With RPBE on r2SCAN geometries, we obtain for Ge at an interstitial site (Ge$_{i}$) in Ta$_4$N$_3$ [I4/mmm, tetragonal] (vacancy-ordered rock-salt structure) (remark: not checked against measurements) a solution energy (against bulk Ge) of 4.34 eV.

With r2SCAN meta-GGA, we obtain for GaN [F$\bar{4}$3m, cubic] (in shear on (111) along [11-2], other stresses relaxed) a true shear stress (at 21% shear strain) of 11.0 GPa, a true shear stress (at 24.5% shear strain) of 12.1 GPa, a true shear stress (at 28% shear strain) of 13.2 GPa, a true shear stress (at 31.5% shear strain) of 14.2 GPa, a true shear stress (at 35% shear strain) of 15.3 GPa and a true shear stress (at 38.5% shear strain) of 16.3 GPa.

Calculations on a Rh-on-In substitution (RhIn) in cubic In$_2$O$_3$ (on the In site with 6 O neighbours at a mean 2.18 Å, net spin 2 μB at charge +2 and 1 μB at charge +1) with DD-r2SCAN (remark: the host also self-traps holes; such values missed their lab check) yield a vertical emission energy if radiative (hole capture at charge +1) of 0.11 eV and a vertical photoionization energy (hole release from charge +2) of 1.74 eV.

With r2SCAN meta-GGA, we obtain for a Ga atom (bonded to 4 O; 3.43 Å from the defect) at interstitial H (charge +1; as a hydroxyl; nearest metals Ga at 2.3 Å, Ga at 2.6 Å, Ga at 2.8 Å, Ga at 2.8 Å and Ga at 2.8 Å) in amorphous In-Ga oxide (In:Ga = 1:5) (remark: such values missed their lab check; a learned potential made the glass) a quadrupole coupling C_Q of ⁷¹Ga of 12.8 MHz and a field-gradient asymmetry η of 0.64.

With PBEsol on HSE06 geometries, we obtain for As on Si's site next to F on C's site in 4H-SiC [P63mc] (4H polytype, charge +1, spin 1/2, on the hexagonal site of Si and the quasi-cubic site of C, about C1 symmetry) a net spin on all the As atoms of 0.08 electrons, a net spin on all the C atoms of 0.27 electrons, a net spin on all the F atoms of 0.06 electrons and a net spin on all the Si atoms of 0.59 electrons.

Calculations on the reaction O(surface) + F2(g) → 2 F(surface) + 1/2 O2(g) on fluorinated anatase TiO$_2$(001) with 4.7 terminal F/nm², after 2:1 F-for-O substitution at 0.8 O/nm² (1.28 nm² cell) with rev-vdW-DF2//r2SCAN+rVV10 (remark: not checked against measurements; a rebuilt layer, which a real surface needn't reach) yield a mean reaction energy (from zero up to this coverage) of -4.29 eV.

With PBEsol ΔSCF on r2SCAN geometries, we obtain for a Re-on-Al substitution (ReAl) in α-Al$_2$O$_3$ (charge -2, atom: O with 3 Al at 1.77 to 1.90 Å and 1 Re at 2.16 Å, 2.2 Å from the defect) (remark: such values missed their lab check) a core-level O 1s binding-energy shift (relative to the perfect crystal) of -1.50 eV.

Calculations on a surface O atom (bonded to H and Zr; accepting an H bond from O; 0.4 Å above the adsorbate-free surface's top heavy atom) beside intact adsorbed EtCOOH on hydroxylated monoclinic ZrO$_2$ ($\bar{1}$11) facet with 4.5 μ-OH groups per nm² (coverage 0.75 per nm²) with HSE06 ΔSCF on r2SCAN+rVV10 geometries (remark: its lab check passed, but had no case like this; at best metastable, as a reacted form is lower; a bond of the surface opens) yield a core-level O 1s binding energy (from the vacuum level of the adsorbate-free surface, calibrated to one measured line) of 536.39 eV and a core-level O 1s binding-energy shift (relative to the substrate's own line) of 1.76 eV.

With DFT-LDA, we obtain for wurtzite ZnO:Ce with 4.17% cation-site substitution and 4.17% of cation sites vacant for charge compensation (stress-free, one quasi-random Zn44Ce2O48 cell, lowest unconstrained path found for polarization reversal in 48 formula units) (remark: not checked against measurements) a switching barrier of 60.4 meV per formula unit.

With RPBE on PBEsol geometries, we obtain for H interstitial at the 1/2⟨111⟩ screw dislocation in Ta [Im$\bar{3}$m, cubic] (Burgers vector 1/2⟨111⟩, line along ⟨111⟩, one defect per 8.5 Å of line) (remark: the same calculation in r2SCAN missed its lab check; only the best place tried, as it's hardly bound or is repelled) a binding energy to the dislocation (positive if they attract) of -0.02 eV.

Calculations on a Si dangling bond (backed by two Si and one O) near the interface of HfSiO4 on Si(001) (0.6 Å into the Si from interface 2, the lower (001) face of Si against HfSiO4, total charge 0, reaction: Si• + HF → Si-F + H) with RPBE (remark: one path at one site in one model; not checked against measurements) yield a reaction energy from separated reactants to separated products of 0.42 eV.

Calculations on an interstitial Si atom in the subsurface layers of the Al/Ru-terminated RuAl(110) slab (1.3 Si atoms/nm², most stable site 2.15 to 4.3 Å deep) with rev-vdW-DF2 (remark: metastable, as a structure with a displaced host atom lies over 1 eV lower) yield a largest displacement of a host atom of 1.17 Å and a strain energy of the host lattice of 5.26 eV.